DFT results

[HSE06] Ta2Ti2CN [P-3m1]: bulk modulus = 244 GPa